ZnMnAsO (P4/nmm), spins up-up-down-down
functional: DFT (r2SCAN)
maximum site-projected spin moment: 4.055 μ_B
energy difference ΔE with respect to the FM-initialised solution: 72.42 meV per Mn atom

TiCoAl (P-62m)
functional: DFT (LDA)
remark: doubtful: it includes the strain energy of another functional's geometry
ΔH_f: -0.57 eV atom⁻¹

Sr5PbTe6 (P-31m)
functional: r2SCAN0
atomic volume: 37.4 Å^3/atom

HfMo6P4 (P-6m2), at 6 GPa
functional: DFT (r2SCAN)
length of lattice vector a: 7.533 angstrom
c-axis lattice parameter: 3.221 angstrom
mass density: 9.210 g/cc
average nearest-neighbor distance: 2.472 angstrom
shortest Mo–neighbor distance in the first coordination shell: 2.409 angstrom
largest Mo–ligand distance in the first coordination shell: 2.876 angstrom